Simulation summary

We ran r2SCAN shifted to the HSE06 gap on SrYIO6 [P-31c, #163] and found that its direct absorption edge (α = 1 μm⁻¹) is 5.12 eV, its calculated E_onset − Eg is 0.52 eV, its direct absorption edge (α = 10 μm⁻¹) is 5.54 eV, its α_direct at λ = 589 nm is 0.00 per μm and its ideal solar cell efficiency η (thickness L = 0.5 μm, direct absorption) is 0.0 %.
We ran r2SCAN on TaCo4Al3 [I4/mmm] and found that its magnitude of CQ(Co) is 18.2 MHz and its frequency of the uppermost Co NQR line is 3.86 MHz.